otherwise hydrogen-covered silicon (001)-(2×1) surface, reaction PH2* + H* → PH* + H2(g) (elimination from an adsorbed fragment; the group's H leaves with the other site's H) at the two atoms of one dimer (Ge-PH2 and Ge-H), 2.36 nm² cell; transition-state theory on r2SCAN+rVV10 (remark: not checked against measurements; a spin crossing wasn't calculated); log10 of the rate constant of crossing the barrier in s⁻¹ (400 °C): -1.4; log10 of the rate constant of crossing the barrier in s⁻¹ (600 °C): 2.2; log10 of the rate constant of crossing the barrier in s⁻¹ (800 °C): 4.5; log10 of the rate constant of crossing the barrier in s⁻¹ (1000 °C): 6.0
otherwise hydrogen-covered silicon (001)-(2×1) surface, reaction PH2* + H* → PH* + H2(g) (elimination from an adsorbed fragment; the group's H leaves with the other site's H, and its P atom bonds to that site) at neighbouring atoms of two dimers in one row (Si-PH2 and Si-H), 2.36 nm² cell; transition-state theory on RPBE//r2SCAN+rVV10 (remark: not checked against measurements); log10 of the rate constant of crossing the barrier in s⁻¹ (400 °C): -1.6; log10 of the rate constant of crossing the barrier in s⁻¹ (600 °C): 2.3; log10 of the rate constant of crossing the barrier in s⁻¹ (800 °C): 4.8; log10 of the rate constant of crossing the barrier in s⁻¹ (1000 °C): 6.5
silanol-terminated SiO2(101) in the α-cristobalite structure, αOH = 4.9 OH/nm² (single silanols only), reaction OH* + EtSH → SEt* + H2O (surface group's replacement), 1.63 nm² cell; transition-state theory on ωB97M-V//r2SCAN+rVV10 (remark: not checked against measurements); log10 of the rate constant of crossing the barrier in s⁻¹ (from the adsorbed state, 300 °C): -2.6; log10 of the rate constant of crossing the barrier in s⁻¹ (from the adsorbed state, 400 °C): -0.4